NaYO4 (space group Fddd, #70)
functional: a learned potential, on a structure that the potential relaxed and DFT didn't
volume of the MLFF-optimized structure without DFT optimization: 12.28 Å³/atom
MLIP formation energy (MLIP-relaxed structure, no DFT relaxation): -2.027 eV atom⁻¹
MLIP energy above competing phases (MLIP-relaxed structure, no DFT relaxation): 93 meV per atom

Sr3Hg11Te2 (space group R-3m, #166)
functional: a learned potential, harmonic, on a structure that the potential relaxed and DFT didn't
MLIP-predicted lowest ω_opt(Γ) (< 0 if imaginary): 15 cm^-1
MLIP highest zone-center phonon frequency without the non-analytical correction: 139 cm^-1
phonon ω_min over cell-doubling q (ML potential, < 0 if imaginary): -11 cm^-1
most negative phonon frequency (MLIP, 0 if no imaginary modes): -11 cm^-1
maximum phonon frequency (machine-learning potential): 140 cm^-1

zirconium diantimonide (ZrSb2) (space group P4/nmm, #129)
functional: r²SCAN+rVV10
formation energy per atom: -0.60 eV atom⁻¹

Sr2Ag3Ge5 (space group P-4m2, #115)
functional: DFT (r2SCAN)
formation energy per atom: -0.31 eV atom⁻¹

CoNiBeSi (space group F-43m, #216)
functional: PBEsol, harmonic
PBEsol frequency of the lowest zone-center optical mode (imaginary given as negative): 221 cm^-1
highest Γ-point phonon frequency without LO-TO splitting (PBEsol): 422 cm^-1
lowest cell-doubling zone-boundary phonon frequency from PBEsol (imaginary frequencies given as negative): 137 cm^-1
GGA-PBEsol frequency of the leading phonon instability (negative, 0 if absent): 0 cm^-1
PBEsol highest phonon frequency ω_max: 441 cm^-1
⟨ωph⟩ from PBEsol: 289 cm^-1

CsScTe2 (space group P6_3/mmc, #194), gap: own, wavelength: 589, thickness: 500
functional: r²SCAN+rVV10 with independent particles and r²SCAN+rVV10's gap
electronic contribution to the relative permittivity at the independent-particle level: 7.72

Ba3AsN (space group P6_3/m, #176)
functional: r²SCAN+rVV10
theoretical density: 5.54 g/cm^3
E_coh: 3.98 eV atom⁻¹

Ba3W2O9 (space group R-3c, #167)
functional: DFT (r2SCAN)
ε_inf: 3.91
minimum optical phonon frequency at q = 0: 57 cm^-1
top of the phonon spectrum at Γ with the LO–TO correction applied: 866 cm^-1
mean wavenumber of the polar vibrational modes: 100 cm^-1

Ca3Rh3SiAs2 (space group P-62m, #189)
functional: DFT (r2SCAN)
theoretical density: 6.15 g/cm^3
E_coh: 4.66 eV atom⁻¹
density of states at the Fermi energy: 0.328 per eV per atom

CsTlO(CO3) (space group P-6)
functional: DD-r²SCANH with spin-orbit coupling
calculated energy gap: 2.62 eV

CaZn (space group Cmcm, #63)
functional: DFT (r2SCAN)
plasma energy ħω_p (r2SCAN): 5.15 eV
ρ(300 K) for 8 nm × 8 nm wire from r2SCAN: 17.0 μΩ-cm
phonon-limited resistivity at 77 K from the Ziman formula (r2SCAN): 3.45 μΩ-cm
r2SCAN phonon-limited TCR at 300 K: 0.35 % per K
τ_Drude (300 K, r2SCAN): 10.4 fs
resistivity ratio of the least conductive to the most conductive direction at the r2SCAN level: 3.08

Na2GeTeO6 (space group P-31c)
functional: DFT (r2SCAN)
net spin moment: 0.00 μB per atom

Sr2Re2O3N3 (space group R-3m)
functional: DFT (r2SCAN)
theoretical density: 8.67 g/cm^3
E_coh: 5.80 eV atom⁻¹
density of states at the Fermi energy: 0.21 per eV per atom

GaAl (space group P4/mmm, #123)
functional: DFT (r2SCAN)
bandwidth of hyperbolic dispersion: 0.00 eV
chroma √(a*² + b*²): 0.00
lightness L*: 97
red–green coordinate a*: 0.00
b* value: 0.00
smallest principal plasma frequency ħω_p: 12.95 eV

KAuTe (space group Pmma)
functional: DFT (r2SCAN)
net spin moment: 0.00 μB per atom

RbNbWO6 (space group P212121)
functional: DFT (r2SCAN)
calculated energy gap: 4.04 eV

LiScTe2 (space group P-3m1, #164)
functional: r²SCAN+rVV10
four-phonon (4ph) share of scattering among the phonons responsible for heat transport at 300 K from the Peierls–Boltzmann equation in r2SCAN: 9 %
largest eigenvalue of κ_lat (r2SCAN, phonon BTE, T = 300 K): 3.38 W m-1 K-1

LiRuAl2 (space group Fm-3m)
functional: anisotropic Eliashberg theory in PBEsol
critical temperature within the anisotropic Migdal–Eliashberg formalism: 0.3 K

cubic double perovskite caesium silver indium bromide
functional: r²SCAN+rVV10, averaged at 300 K
average hole effective mass: 0.64 m0

titanite-type CaTiGeO5 (space group P2_1/c, #14)
functional: r²SCAN with independent particles and HSE06's gap
electronic contribution to the relative permittivity at the independent-particle level: 3.88
reciprocal dispersive power: 27.9
polarization anisotropy of the absorption onset: 0.28 eV
abs. coeff. (589 nm): 0.00 per μm

BaSrBe4N4 (space group P4/m, #83), temperature: 300
functional: DFT (PBEsol)
maximum directional κ_lat at T = 300 K from the phonon BTE with PBEsol force constants: 9.77 W m-1 K-1
smallest principal value of the PBEsol lattice thermal conductivity tensor at 300 K: 2.31 W m-1 K-1
PBEsol lattice thermal conductivity anisotropy κ_max/κ_min at 300 K: 4.2
directionally averaged isotopically pure lattice thermal conductivity κ_lat at 300 K from the Boltzmann transport equation with the PBEsol functional: 7.31 W m-1 K-1
average phonon linewidth-to-frequency ratio at 300 K from the Boltzmann transport equation with PBEsol: 3.3 %
phonon mean free path at 50% cumulative lattice thermal conductivity at 300 K (BTE, PBEsol): 7.8 nm

NaCuO (space group I4/mmm, #139)
functional: r²SCAN+rVV10
formation energy per atom: -1.10 eV atom⁻¹

LaAuBi2 (space group P4/nmm, #129)
functional: r²SCAN+rVV10
net spin moment: 0.00 μB per atom

KNaNb2O6 (space group Cm)
functional: G0W0 from r²SCAN
lowest direct r2SCAN+G0W0 bandgap: 3.82 eV
lowest direct bandgap relative to the fundamental bandgap (one-shot GW from r2SCAN): 0.32 eV